Task: estimate the r2SCAN+rVV10 result for a freestanding (010)-oriented ZrO2 thin film 6 cation layers thick, cut from the ferroelectric orthorhombic Pca2_1 phase (polar axis: c, adsorbed HF: 2 per face, cell area: 27 Å²) (remark: not checked against measurements; sensitive to the arrangement of H).
Answer: mean cation q_Bader (cation layer 1 from the higher-E_vac face) 2.74 e, mean cation q_Bader (cation layer 2 from the higher-E_vac face) 2.68 e, mean cation q_Bader (cation layer 3 from the higher-E_vac face) 2.68 e, mean cation q_Bader (cation layer 4 from the higher-E_vac face) 2.68 e, mean cation q_Bader (cation layer 5 from the higher-E_vac face) 2.68 e and mean cation q_Bader (cation layer 6 from the higher-E_vac face) 2.74 e

Task: estimate the r2SCAN+rVV10 result for a free-standing (101) slab of monoclinic (P21/c) HfO2 with 7 cation layers (without adsorbed species) (remark: not checked against measurements).
Answer: average cation Bader charge in cation layer 1 from the surface (averaged over both surfaces) 2.55 e, average cation Bader charge in cation layer 2 from the surface (averaged over both surfaces) 2.64 e, average cation Bader charge in cation layer 3 from the surface (averaged over both surfaces) 2.65 e and average cation Bader charge in cation layer 4 from the surface (averaged over both surfaces) 2.65 e

Task: estimate the r2SCAN+rVV10 result for a freestanding (001)-oriented film of TiO2 in the α-PbO2 structure (Pbcn, 6 cation layers thick) (indexed with a = 4.5 Å, b = 5.5 Å, c = 4.9 Å, no adsorbates) (remark: not checked against measurements).
Answer: average cation Bader charge in cation layer 1 from the surface (averaged over both surfaces) 2.29 e, average cation Bader charge in cation layer 2 from the surface (averaged over both surfaces) 2.34 e and average cation Bader charge in cation layer 3 from the surface (averaged over both surfaces) 2.35 e

Task: estimate the r2SCAN+rVV10 result for a (0001) slab in vacuum with 7 cation layers cleaved from bulk wurtzite ZnO (space group P6_3mc) (without adsorbed species) (remark: not checked against measurements).
Answer: avg. cation Bader charge, cation layer no. 1 from positive polar face 1.10 e, avg. cation Bader charge, cation layer no. 2 from positive polar face 1.25 e, avg. cation Bader charge, cation layer no. 3 from positive polar face 1.27 e, avg. cation Bader charge, cation layer no. 4 from positive polar face 1.27 e, avg. cation Bader charge, cation layer no. 5 from positive polar face 1.27 e and avg. cation Bader charge, cation layer no. 6 from positive polar face 1.29 e

Task: estimate the r2SCAN+rVV10 result for an unsupported (110) nanosheet comprising 2 cationic layers of t-Hf0.5Zr0.5O2 (P42/nmc) (indexed on a 3.6 × 3.6 × 5.2 Å cell, Hf and Zr in alternate planes, in-plane lattice relaxed, with areas as cut, bare, held to its symmetry) (remark: not checked against measurements; the film left that phase as it relaxed, and what it became depends on the search).
Answer: average cation Bader charge in cation layer 1 from the surface (averaged over both surfaces) 2.58 e

Task: estimate the r2SCAN+rVV10 result for free-standing α-Al2O3 in the corundum structure (R-3c, (11-20) slab, thickness = 6 cation layers) (reference cell for hkl: 4.8 × 4.8 × 13.0 Å, adsorbate loading per face: 2 H2O per 36 Å²) (remark: not checked against measurements).
Answer: average cation Bader charge in cation layer 1 from the surface (averaged over both surfaces) 2.51 e, average cation Bader charge in cation layer 2 from the surface (averaged over both surfaces) 2.52 e and average cation Bader charge in cation layer 3 from the surface (averaged over both surfaces) 2.52 e

Q: What does r2SCAN+rVV10 give for a free-standing (210) film of 16 cation layers cut from rock salt (Fm-3m) MgO (2×1 cell, with 2 H2O taken up on each face per 39 Å² cell) (remark: not checked against measurements)?
A: The average cation Bader charge in cation layer 1 from the surface (averaged over both surfaces) is 1.67 e, the average cation Bader charge in cation layer 2 from the surface (averaged over both surfaces) is 1.68 e, the average cation Bader charge in cation layer 3 from the surface (averaged over both surfaces) is 1.67 e, the average cation Bader charge in cation layer 4 from the surface (averaged over both surfaces) is 1.67 e, the average cation Bader charge in cation layer 5 from the surface (averaged over both surfaces) is 1.67 e and the average cation Bader charge in cation layer 6 from the surface (averaged over both surfaces) is 1.67 e.

Task: estimate the r2SCAN+rVV10 result for a free-standing (100) film of 3 cation layers cut from body-centred tetragonal (P42/mnm) GaN (indexed on a 5.5 × 5.5 × 3.2 Å cell, bare) (remark: not checked against measurements).
Answer: average cation Bader charge in cation layer 1 from the surface (averaged over both surfaces) 1.60 e and average cation Bader charge in cation layer 2 from the surface (averaged over both surfaces) 1.62 e